Calculations on gaseous GeH2 (name: germylene) with ωB97X-D3(BJ) yield a zero-point energy of 0.304 eV.

With ωB97X-D3(BJ), we obtain for gaseous MgCl(OH) (name: chloro(hydroxo)magnesium) a zero-point energy of 0.362 eV, a lowest harmonic wavenumber of 80 cm-1 and a highest harmonic wavenumber of 4088 cm-1.

With ωB97X-D3(BJ), we obtain for gaseous MgEt2⁻ (doublet, anion of: diethylmagnesium) a zero-point energy of 3.413 eV.

Calculations on gaseous SnMe⁺ (singlet, cation of: methyltin) with ωB97X-D3(BJ) yield a zero-point energy of 0.934 eV, a lowest harmonic wavenumber of 559 cm-1 and a highest harmonic wavenumber of 3130 cm-1.

With ωB97X-D3(BJ), we obtain for gaseous Si(nPr)Cl3⁺ (doublet, cation of: trichloro(propyl)silane) a zero-point energy of 2.662 eV.

Calculations on gaseous AsFCl2 (name: dichlorofluoroarsine) with ωB97X-D3(BJ) yield a zero-point energy of 0.136 eV.

Calculations on gaseous GeCl(OH)3⁻ (doublet, anion of: chlorotrihydroxygermane) with ωB97X-D3(BJ) yield a zero-point energy of 1.154 eV, a lowest harmonic wavenumber of 100 cm-1 and a highest harmonic wavenumber of 3863 cm-1.

With ωB97X-D3(BJ), we obtain for gaseous AlMeCl2⁻ (doublet, anion of: dichloro(methyl)aluminium) a zero-point energy of 1.031 eV, a lowest harmonic wavenumber of 120 cm-1 and a highest harmonic wavenumber of 3111 cm-1.

Calculations on gaseous HfBr⁻ (triplet, anion of: hafnium monobromide) with ωB97X-D3(BJ) yield a zero-point energy of 0.012 eV and a harmonic wavenumber of 187 cm-1.

Calculations on gaseous SiF2(OSiMe3)⁻ (singlet, anion of: difluoro(trimethylsiloxo)silicon) with ωB97X-D3(BJ) yield a zero-point energy of 3.289 eV.

Calculations on gaseous AlMe(NHtBu) (name: (tert-butylamido)(methyl)aluminium) with ωB97X-D3(BJ) yield a zero-point energy of 4.741 eV.

With ωB97X-D3(BJ), we obtain for gaseous InBr⁺ (doublet, cation of: indium monobromide) a zero-point energy of 0.015 eV and a harmonic wavenumber of 239 cm-1.

Calculations on gaseous Nb(NEt2)⁺ (quartet, rearranged, cation of: (diethylamido)niobium) with ωB97X-D3(BJ) yield a zero-point energy of 3.760 eV.

Calculations on gaseous SiHCl3⁺ (doublet, cation of: trichlorosilane (TCS)) with ωB97X-D3(BJ) yield a zero-point energy of 0.375 eV, a lowest harmonic wavenumber of 150 cm-1 and a highest harmonic wavenumber of 2390 cm-1.

With ωB97X-D3(BJ), we obtain for gaseous Hf(SiMe3)(OMe)3 (name: trimethoxo(trimethylsilyl)hafnium) a zero-point energy of 6.423 eV.

With ωB97X-D3(BJ), we obtain for gaseous C2H5⁺ (singlet, cation of: ethyl radical) a zero-point energy of 1.660 eV, a lowest harmonic wavenumber of 618 cm-1 and a highest harmonic wavenumber of 3267 cm-1.

Calculations on gaseous MoCp(OH)2⁻ (triplet, anion of: (cyclopentadienyl)dihydroxomolybdenum) with ωB97X-D3(BJ) yield a zero-point energy of 2.944 eV.

Calculations on gaseous AuMe2(PMe3) (name: dimethyl(trimethylphosphine)gold) with ωB97X-D3(BJ) yield a zero-point energy of 5.068 eV.

With ωB97X-D3(BJ), we obtain for gaseous Ru(allyl)2 (name: bis(allyl)ruthenium) (remark: a ground state's spin is unsure) a zero-point energy of 3.861 eV.

Calculations on gaseous BCl2(O2CH)⁻ (doublet, anion of: dichloro(formato)borane) with ωB97X-D3(BJ) yield a zero-point energy of 0.793 eV, a lowest harmonic wavenumber of 164 cm-1 and a highest harmonic wavenumber of 2989 cm-1.

With ωB97X-D3(BJ), we obtain for gaseous Cr(OH)⁻ (quintet, anion of: hydroxochromium) a zero-point energy of 0.310 eV.

With ωB97X-D3(BJ), we obtain for gaseous GeF⁺ (singlet, cation of: fluorogermylidyne radical) a zero-point energy of 0.051 eV and a harmonic wavenumber of 819 cm-1.

With ωB97X-D3(BJ), we obtain for gaseous AlMe2(SiCl3) (name: dimethyl(trichlorosilyl)aluminium) a zero-point energy of 2.111 eV.

With ωB97X-D3(BJ), we obtain for gaseous PH2(vinyl) (name: vinylphosphine) a zero-point energy of 1.650 eV, a lowest harmonic wavenumber of 143 cm-1 and a highest harmonic wavenumber of 3238 cm-1.